Simulation summary

| Crystal | Space group | Case | Functional | Remark | Ionisation energy [eV] | expt. |
|---|---|---|---|---|---|---|
| MgO (magnesium monoxide) | Fm-3m, no. 225 | (001) slab, film 6.3 angstroms in thickness | PBEsol | - | 5.28 | MgO (Fm-3m): ionisation energy = 6.7 eV (MIES) |
| Bi4Te3Se3 | - | neutral Te-on-Se antisite (3-fold site) in a sheet, 20-atom cell | HSE06 | doubtful | 6.03 | - |